compound; symmetry; system; theory; remark; E_vac − E_CBM [eV]
K2Pb2AsSb; P3m1; (11-20) surface, 6.6 Å film; LDA; -; 3.2
rubidium nickel tribromide (RbNiBr3); P63/mmc, #194; (10-10) facet, t_film = 12.5 Å; r2SCAN; not the ground state; 3.6
CuAlSTe; Cc; (010) surface, 11.9 Å film; HSE03; -; 3.8
ScPbIO6; P312, #149; (11-20) facet, t_film = 5.4 Å; HSEsol; -; 4.4
barium tin oxide Ba2Sn3O8; C2/m, #12; (110) facet, t_film = 17.1 Å; HSE06; -; 2.3
Al5PSb4; I-4, #82; (100) facet, t_film = 14.2 Å; PBEsol; -; 4.4
Mg2Cd2STe3; Cm, #8; (010) facet, t_film = 4.4 Å; HISS; -; 3.0
SrH2PbO2Br2; Cm, #8; (010) facet, t_film = 10.1 Å; PBEsol; -; 2.4